We ran r²SCAN on HSE06 geometries on F on C's site next to vanadium (V, which isn't a vacancy) on Si's site in 4H-SiC [P63mc] (4H polytype, charge +3, spin 1/2, on the quasi-cubic site of C and the quasi-cubic site of Si, about C1 symmetry, nucleus: C with 3 Si at 1.86 to 1.87 Å and 1 V at 1.96 Å, 1.96 Å from the atom with the most spin) (remark: in a test radical the isotropic part was over 25% off the all-electron value) and found that its ¹³C Fermi contact term a is -8.86 MHz and its b(¹³C) (where A∥ = a + 2b) is 3.61 MHz.